First-principles data

Compound, Space group, System, Functional, Remark, Result
bct indium, -, "substitutional Nb atom (NbIn), 1-in-32 replacement", SevenNet-l3i5 (machine-learned potential), -, substitution energy 1.0 eV
ordered AlP0.625Sb0.375, No. 38, "Si substituting for P (SiP) (site 1 of 4), 1-in-20 replacement", HSE06, -, substitution energy 2.3 eV
ordered Sr0.2Ca0.8S, No. 12, "neutral Ca vacancy defect (VCa) (site 2 of 2), 30-atom simulation cell", r2SCAN, "doubtful: the moment doesn't fit the electron count, so bands are partly filled on this k-mesh", calculated widest gap near the Fermi level 2.893 eV; calculated gap between filled and empty levels 0.000 eV
TiSi4TaC6, P3m1, "Ga substituting for Si (site 1 of 4), 1 in 16", HSE06, -, density of states within about 0.4 eV of the Fermi level 0.126 states/eV per atom